Computed values

- In$_2$Sc$_2$YN$_5$ (R-3m, No. 166), ε$_{biax}$ = +1% in the (11-20) plane: PBE theoretical E$_{gap}$ 1.24 eV
- GaInPSb (Pm, No. 6): LDA theoretical E$_{gap}$ 0.00 eV
- SbSBr, two-dimensional structure: HSEsol theoretical E$_{gap}$ 0.93 eV
- ordered ZnSe$_{0.5}$Te$_{0.5}$ (P3m1, No. 156): HSE06 theoretical E$_{gap}$ 1.67 eV; vs experiment: ZnSe0.5Te0.5 (alloy, F-43m): band gap = 2.12 eV